DFT results

Within PBE0-D3(BJ)//ωB97X-D3(BJ), the gas-phase reaction HF + Si(O)(OSiH3)2 → SiF(OH)(OSiH3)2 (second reactant: a molecular model of a silanone, which is an Si=O; surface modeled: silica) (remark: not checked against measurements) is found to have a reaction enthalpy at 298 K of -337.3 kJ/mol.
Within r²SCAN-D4//ωB97X-D3(BJ), the gas-phase protolysis TaF5 + HCl → TaClF4 + HF (remark: the same calculation in ωB97M-V missed its lab check on transition metals' reaction enthalpies) is found to have a reaction enthalpy at 298 K of 33.4 kJ/mol.